DFT results

With harmonic transition-state theory on RPBE//rev-vdW-DF2, we obtain for the surface reaction MoO2Cl2(ads) + SiH3(ads) → MoO2Cl(ads) + SiH3Cl(ads) on Mo(111) (remark: only an estimate, as no saddle converged) a log10 of the forward rate constant in site⁻¹ s⁻¹ at 200 °C and unit coverages of -10.4, a log10 of the forward rate constant in site⁻¹ s⁻¹ at 300 °C and unit coverages of -6.0, a log10 of the forward rate constant in site⁻¹ s⁻¹ at 400 °C and unit coverages of -2.9 and a base-10 logarithm of the per-site reverse rate constant in s⁻¹ at 300 °C and unit coverages of 3.3.
Calculations on the surface reaction SiI4* → SiI3* + I* on the Ni-terminated δ-Ni2Si(100) surface (axes b < a < c) with harmonic transition-state theory on rev-vdW-DF2 (remark: this method missed its lab check on barriers; the saddle has no imaginary mode on a rigid slab; the barrier may be too low, as DFT didn't follow the whole path; it probably has a faster way to split; the saddle is mainly another motion than the bond's breaking) yield a log10 of the forward rate coefficient in s⁻¹ at 200 °C of 12.3, a log10 of the forward rate coefficient in s⁻¹ at 300 °C of 12.3, a log10 of the forward rate coefficient in s⁻¹ at 400 °C of 12.3, a base-10 logarithm of the per-site reverse rate constant in s⁻¹ at 300 °C and unit coverages of -6.6 and a log10 of the probability of reaction per surface impingement from the gas at 300 °C of 0.0.
With harmonic transition-state theory on optB88-vdW//rev-vdW-DF2, we obtain for the reaction O2* → 2 O* on Ru(0001) precovered with 2.5 acac per nm² (1.59 nm² cell, acac: acetylacetonate) (remark: the same calculation in rev-vdW-DF2 missed its lab check on clean surfaces' barriers; an adsorbed state may be short-lived; the barrier may be far too high, as the top wasn't joined to the reactant; no saddle, as the path falls straight to the products) a log10 of the forward rate coefficient in s⁻¹ at 200 °C of 10.4, a log10 of the forward rate coefficient in s⁻¹ at 300 °C of 10.9 and a log10 of the forward rate coefficient in s⁻¹ at 400 °C of 11.2.
Calculations on the reaction CH3* → CH2* + H* on Al/Ni-terminated NiAl(110) precovered with 5.3 CH3 per nm² (0.94 nm² cell) with harmonic transition-state theory on optB88-vdW//rev-vdW-DF2 (remark: the same calculation in rev-vdW-DF2 missed its lab check on clean surfaces' barriers) yield a log10 of the forward rate coefficient in s⁻¹ at 200 °C of 4.0, a log10 of the forward rate coefficient in s⁻¹ at 300 °C of 5.6, a log10 of the forward rate coefficient in s⁻¹ at 400 °C of 6.7 and a base-10 logarithm of the per-site reverse rate constant in s⁻¹ at 300 °C and unit coverages of 6.9.
Calculations on the CH3N(CH2)CH3* fragmentation step giving N(CH3)2* + CH2* on a θ-CuAl2(001) slab terminated by Al with harmonic transition-state theory on optB88-vdW//rev-vdW-DF2 (remark: the same calculation in rev-vdW-DF2 missed its lab check on barriers) yield a log10 of the forward rate coefficient in s⁻¹ at 200 °C of 3.8, a log10 of the forward rate coefficient in s⁻¹ at 300 °C of 5.6, a log10 of the forward rate coefficient in s⁻¹ at 400 °C of 6.8 and a base-10 logarithm of the per-site reverse rate constant in s⁻¹ at 300 °C and unit coverages of -4.0.
With harmonic transition-state theory on RPBE//rev-vdW-DF2, we obtain for the reaction SiI* + H* → HI* + Si* on Si-terminated tetragonal MoSi2(112) (remark: the surface itself rearranges; only an estimate, as no saddle converged) a log10 of the forward rate constant in site⁻¹ s⁻¹ at 200 °C and unit coverages of -1.2, a log10 of the forward rate constant in site⁻¹ s⁻¹ at 300 °C and unit coverages of 1.2 and a log10 of the forward rate constant in site⁻¹ s⁻¹ at 400 °C and unit coverages of 3.0.
With harmonic transition-state theory on r2SCAN+rVV10//rev-vdW-DF2, we obtain for the reaction CH3NH2* → CH2NH2* + H* on Si/Ti-terminated C54-TiSi2(131) (axes a < b < c) (remark: the same calculation in rev-vdW-DF2 missed its lab check on barriers) a log10 of the forward rate coefficient in s⁻¹ at 200 °C of 2.1, a log10 of the forward rate coefficient in s⁻¹ at 300 °C of 3.8, a log10 of the forward rate coefficient in s⁻¹ at 400 °C of 4.9, a base-10 logarithm of the per-site reverse rate constant in s⁻¹ at 300 °C and unit coverages of 7.4 and a log10 of the probability of reaction per surface impingement from the gas at 300 °C of 0.0.
With harmonic transition-state theory on RPBE//rev-vdW-DF2, we obtain for the decomposition of surface-bound AlH3Cl to surface-bound AlH3 and chlorine adatom on Cu(111) a log10 of the forward rate coefficient in s⁻¹ at 200 °C of 4.3, a log10 of the forward rate coefficient in s⁻¹ at 300 °C of 5.8, a log10 of the forward rate coefficient in s⁻¹ at 400 °C of 6.9 and a base-10 logarithm of the per-site reverse rate constant in s⁻¹ at 300 °C and unit coverages of 11.8.